According to r2SCAN meta-GGA, Ba_Rb in CdRb2FCl3 in Immm, no. 71 (1-in-10 replacement) has an energy of substitution of -0.73 eV.
According to r2SCAN meta-GGA, Ga_Au (11-fold site) in In2Au2Co in P3m1, no. 156 (1-in-12 replacement) has an energy of substitution of 0.13 eV.
At the r²SCAN-L level, In_Sb in PtSr2NSb in P4/mmm, no. 123 (1-in-6 replacement) (remark: doubtful: it includes the strain energy of another functional's geometry) shows an energy of substitution of 1.41 eV.
At the r2SCAN meta-GGA level, F substituting for O (site 4 of 5) in ScAlTiO5 in Cmc21 (1 in 30) shows an energy of substitution of 0.02 eV.
According to r²SCAN+SOC, Ca_Mg in CuZr4Mg in P4/mmm, no. 123 (1-in-4 replacement) has an energy of substitution of 0.97 eV.
According to r2SCAN meta-GGA, Zn_Cu (next to 8 Al and 4 Cu) in Al4Cu2Ag in I4mm, no. 107 (1-in-10 replacement) has an energy of substitution of 0.41 eV.
According to r2SCAN meta-GGA, Se_Br (5-fold site) in BeCsBr3 in C2/m, no. 12 (1-in-24 replacement) has an energy of substitution of 2.52 eV.
According to DFT (PBEsol), P_C in CV2 in P-3m1, no. 164 (1-in-9 replacement) has an energy of substitution of 1.68 eV.
According to HSE06 hybrid DFT, Ag substituting for Pd (site 2 of 2) in NaPd3Ge2 in Imma (1 in 18) has an energy of substitution of 1.44 eV.
According to DFT (PBEsol), Sn substituting for Ga (next to 4 N) in Ga2AlN2P in P3m1 (1 in 8) has an energy of substitution of 2.02 eV.
At the r2SCAN meta-GGA level, Zn_Si in V3Si in C2, no. 5 (1-in-8 replacement) shows an energy of substitution of 2.42 eV.
According to DFT (PBEsol), S_C in AlV2C MAX phase in P6_3/mmc, no. 194 (1-in-8 replacement) has an energy of substitution of 1.27 eV.
According to HSE06 hybrid DFT, Be substituting for Ni in B20 NiSi in P213 (1 in 16) has an energy of substitution of 2.46 eV.
According to DFT (PBEsol), Hf_Ta in WTaTi in P3m1, no. 156 (1-in-9 replacement) has an energy of substitution of 0.44 eV.
According to optPBE-vdW, Li_Cu in Al4CuRh3 in Pmmm, no. 47 (1-in-4 replacement) (remark: doubtful: it includes the strain energy of another functional's geometry) has an energy of substitution of -0.15 eV.
At the GAM level, Zn_Al (next to 9 Al and 3 Pt) in Al3Cu3Pt in R3m, no. 160 (1-in-12 replacement) (remark: doubtful: it includes the strain energy of another functional's geometry) shows an energy of substitution of 0.41 eV.